Calculated properties

Task: estimate the r2SCAN result for Cu2TeSeS2 [Cmc21].
Answer: nearest-neighbour bond length d(Cu–S) 2.29 Å, nearest-neighbour bond length d(Cu–Se) 2.41 Å and nearest-neighbour bond length d(Te–S) 2.48 Å

Task: estimate the r2SCAN result for Cu6Zn3Ga2 [C2/m].
Answer: volume 13.1 Å3/atom

Task: estimate the r2SCAN result for Fr2LiScF6 [Fm-3m].
Answer: electron effective mass 24.00 m_e

Task: estimate the r2SCAN result for Nb2MnPt3 [Cmmm].
Answer: ⟨V_Bader⟩(Nb) 13.1 Å^3, ⟨V_Bader⟩(Mn) 11.0 Å^3 and ⟨V_Bader⟩(Pt) 18.9 Å^3

Q: What does r2SCAN give for Sr3NiGa10 [Pmmm]?
A: The average interband contribution to Im(ε) in the 800–2500 nm range is 30.

Task: estimate the r2SCAN+rVV10 result for CsNp2Se6 [C2/m].
Answer: calculated Eg 0.00 eV

Task: estimate the r2SCAN+rVV10 result for Fr2AgSbBr6 [Fm-3m].
Answer: density of states effective mass for electrons 0.71 m_e, Nc at 300 K 1.5e+19 cm⁻³, splitting between the lowest and second-lowest conduction bands 2.14 eV, mh* 0.37 m_e, m*_DOS,h 1.0 m_e and effective density of states in the valence band at 300 K 2.7e+19 cm⁻³

Q: What does r2SCAN give for Y3Rh2PtIn3 [P-62m]?
A: The ratio of absorption cross-section to particle volume for a small sphere suspended in water at wavelengths of 400 to 700 nm is 17 μm²/μm³ and the ratio of absorption cross-section to particle volume for a small sphere suspended in water at wavelengths of 700 to 1350 nm is 6.3 μm²/μm³.

Q: What does r2SCAN+rVV10 give for Ce2GeAt2 [P-3m1] (remark: Five compounds that might be among its lowest competing phases went uncalculated, so the energy above the hull may be too low)?
A: The energy above hull (E_hull) is 0.0 meV per atom.

Q: What does r2SCAN give for Sc4GeTeSe2 [P2/m]?
A: The average QTAIM charge of Sc is 1.59 e, the average QTAIM charge of Ge is -1.98 e, the average QTAIM charge of Te is -1.37 e and the average QTAIM charge of Se is -1.51 e.

Task: estimate the r2SCAN+rVV10 result for PdSCl2 [P-1].
Answer: average QTAIM charge of Pd 0.53 e, average QTAIM charge of S 0.12 e and average QTAIM charge of Cl -0.33 e

Task: estimate the r2SCAN+U result for Ba2FeF6 [Cmce].
Answer: magnetization 0.29 T

Task: estimate the r2SCAN+U result for SrLaVO4 [Cc].
Answer: formation energy per atom -3.22 eV per atom

Task: estimate the r2SCAN+rVV10 result for CsLiReBr6 [P-31c].
Answer: density of states effective mass for electrons 10 m_e, Nc at 300 K 8.3e+20 cm⁻³, energy separation to the next conduction band of the same spin 0.00 eV, mh* 8.0 m_e, m*_DOS,h 6.3 m_e and effective density of states in the valence band at 300 K 4e+20 cm⁻³

Q: What does r2SCAN+rVV10 give for Y8SiBi3Te4 [R-3m]?
A: The interband contribution to ε2 at 3 eV is 8.2 and the interband contribution to ε2 at 5 eV is 9.8.

Task: estimate the r2SCAN result for AgVOF4 [P21/c].
Answer: O-site Vzz -1.21 ×10²¹ V/m², ηQ(O) 0.39, modulus of the oxygen nuclear quadrupole coupling e²Qq/h 0.749 MHz and highest O NQR frequency 0.219 MHz